First-principles data

intermetallic ScHfNi$_{4}$Ga$_{2}$ (P$\bar{6}$m2) | r²SCAN | Sc 3d electron count per atom (filled states) 1.9 | E$_{F}$-referenced center of mass of the occupied Sc 3d partial DOS -2.06 eV | Hf 5d electron count per atom (filled states) 3.0 | E$_{F}$-referenced center of mass of the occupied Hf 5d partial DOS -2.64 eV | Ni 3d electron count per atom (filled states) 8.8 | E$_{F}$-referenced center of mass of the occupied Ni 3d partial DOS -2.01 eV
MgRh4Zn2Sn (R-3m) | r²SCAN | Rh 4d electron count per atom (filled states) 8.7 | E$_{F}$-referenced center of mass of the occupied Rh 4d partial DOS -2.18 eV | Zn 3d electron count per atom (filled states) 10 | E$_{F}$-referenced center of mass of the occupied Zn 3d partial DOS -6.91 eV | Sn 5s electron count per atom (filled states) 1.3 | E$_{F}$-referenced center of mass of the occupied Sn 5s partial DOS -8.46 eV